- N$_3$Ti$_2$Zr [P-3m1, No. 164]: rSCAN N(E) within ~0.4 eV of E$_F$ 0.380 states/eV per atom
- Ga$_2$SeTe [P-3m1, No. 164], atomically thin sheet, 1L: PBEsol+D3 (remark: doubtful) VBM depth below vacuum 5.07 eV
- Ge$_2$MoSi$_2$W [C2/m, No. 12], (100)-oriented surface, 8.1 Å thin film: DFT-PBE avg. NN distance r$_{NN}$ 2.598 Å, slab thickness between the outermost nuclei 6.921 Å, closest atom–atom distance 2.529 Å
- KAgO2 [P21/c]: DFT-PBEsol B$_0$ 63 GPa
- Ag2CuAl2 [Immm], (001) surface, 13.6 Å film: PW91 (remark: doubtful) N(E) within ~0.2 eV of E$_F$ 0.488 states/eV per atom
- Co$_2$NiPd [Pmmm, No. 47]: DFT-r2SCAN theoretical electronic band gap 0.00 eV
- MoN$_2$Ti [P-6m2, No. 187]: DFT-PBE frequency of the lowest Γ-point optical mode (negative values denote imaginary frequencies) 234.2 cm^-1
- Fe2PtPd [Pmmm], (110) surface, 8.7 Å film: DFT-PBEsol avg. NN distance r$_{NN}$ 2.596 Å, slab thickness between the outermost nuclei 6.506 Å, closest atom–atom distance 2.587 Å
- PbCd4Se5 [Imm2], (100) surface, 8.9 Å film: DFT-PBE EA 3.88 eV
- Ta2NbC3 [I4/mmm]: DFT-PBE enthalpy of formation -0.66 eV/atom
- C$_5$Si$_3$Ta$_2$ [P3m1, No. 156], boron incorporated on the carbon sublattice (site 5 of 5), 20% B doping: DFT-PBE (remark: doubtful) N(E) within ~0.4 eV of E$_F$ 0.289 states/eV per atom
- ordered GeS$_{0.25}$Te$_{0.5}$Se$_{0.25}$ [Pm, No. 6]: DFT (LDA) (remark: doubtful: it includes the strain energy of another functional's geometry) mixing energy relative to Ge$_4$SSe$_3$ and Ge$_4$STe$_3$ in the Pm structure 26.35 meV/atom